| Formula | Space group | Case | Theory | Result |
|---|---|---|---|---|
| AuSb$_3$S | P2$_1$/m, no. 11 | 197Au Mössbauer resonance | r2SCAN+rVV10 | quadrupole splitting (Au) 0.68 mm/s; field gradient Vzz (Au) 5.81 ×10²¹ V/m²; field gradient's asymmetry (Au) 0.81 |
| NiIr | Pnma | 193Ir Mössbauer spectrum | r2SCAN meta-GGA | quadrupole splitting (Ir) 0.44 mm/s; field gradient Vzz (Ir) 2.69 ×10²¹ V/m²; field gradient's asymmetry (Ir) 0.61 |
| Ba-Rh-Ag-Au compound Ba6RhAgAu | P-31c | gold-197 Mössbauer spectra | r2SCAN meta-GGA | quadrupole splitting (Au) -0.30 mm/s; field gradient Vzz (Au) -2.80 ×10²¹ V/m²; field gradient's asymmetry (Au) 0.00 |
| Au$_3$Pd$_2$Ca | P6/mmm, no. 191 | 197Au Mössbauer resonance | r2SCAN meta-GGA | quadrupole splitting (Au) 2.79 mm/s; field gradient Vzz (Au) 22.8 ×10²¹ V/m²; field gradient's asymmetry (Au) 0.99 |
| BaIrIn | P21/c | 193Ir Mössbauer spectrum | r2SCAN meta-GGA | quadrupole splitting (Ir) 3.96 mm/s; field gradient Vzz (Ir) 24.2 ×10²¹ V/m²; field gradient's asymmetry (Ir) 0.61 |
| IrRh$_2$Mn | P4/mmm, no. 123 | 193Ir Mössbauer resonance | r2SCAN meta-GGA | quadrupole splitting (Ir) -0.60 mm/s; field gradient Vzz (Ir) -3.88 ×10²¹ V/m²; field gradient's asymmetry (Ir) 0.00 |
| MnFeIr4Ga2 | P4/mmm | 193Ir Mössbauer spectrum | r2SCAN meta-GGA | quadrupole splitting (Ir) -0.35 mm/s; field gradient Vzz (Ir) -2.08 ×10²¹ V/m²; field gradient's asymmetry (Ir) 0.79 |
| GaAuCa$_2$ | P2$_1$/m, no. 11 | 197Au Mössbauer resonance | r2SCAN meta-GGA | quadrupole splitting (Au) 2.40 mm/s; field gradient Vzz (Au) 19.8 ×10²¹ V/m²; field gradient's asymmetry (Au) 0.95 |
| IrRh$_2$Y$_5$ | Pbam, no. 55 | 193Ir Mössbauer resonance | r2SCAN meta-GGA | quadrupole splitting (Ir) 4.57 mm/s; field gradient Vzz (Ir) 25.8 ×10²¹ V/m²; field gradient's asymmetry (Ir) 0.98 |
| Zn$_9$Au$_2$Ca | I4$_1$/amd, no. 141 | 197Au Mössbauer resonance | r2SCAN meta-GGA | quadrupole splitting (Au) 1.43 mm/s; field gradient Vzz (Au) 13.4 ×10²¹ V/m²; field gradient's asymmetry (Au) 0.17 |
| AuAg$_5$F$_4$ | Cm, no. 8 | 197Au Mössbauer resonance | r2SCAN meta-GGA | quadrupole splitting (Au) 2.09 mm/s; field gradient Vzz (Au) 19.2 ×10²¹ V/m²; field gradient's asymmetry (Au) 0.37 |
| Au$_2$CuMg$_8$ | Immm, no. 71 | 197Au Mössbauer resonance | r2SCAN meta-GGA | quadrupole splitting (Au) -0.30 mm/s; field gradient Vzz (Au) -2.82 ×10²¹ V/m²; field gradient's asymmetry (Au) 0.15 |
| AuSc$_5$ | C2/m, no. 12 | 197Au Mössbauer resonance | r2SCAN meta-GGA | quadrupole splitting (Au) -1.58 mm/s; field gradient Vzz (Au) -13.8 ×10²¹ V/m²; field gradient's asymmetry (Au) 0.69 |
| Ba6AuN | P-31m | 197Au Mössbauer spectrum | r2SCAN+rVV10 | quadrupole splitting (Au) 2.68 mm/s; field gradient Vzz (Au) 25.3 ×10²¹ V/m²; field gradient's asymmetry (Au) 0.00 |
| AuSr$_2$Si | P2$_1$/m, no. 11 | 197Au Mössbauer resonance | r2SCAN meta-GGA | quadrupole splitting (Au) 5.37 mm/s; field gradient Vzz (Au) 43.9 ×10²¹ V/m²; field gradient's asymmetry (Au) 0.99 |
| Pt$_2$IrRh$_5$ | I4/mmm, no. 139 | 193Ir Mössbauer resonance | r2SCAN meta-GGA | quadrupole splitting (Ir) -0.58 mm/s; field gradient Vzz (Ir) -3.75 ×10²¹ V/m²; field gradient's asymmetry (Ir) 0.00 |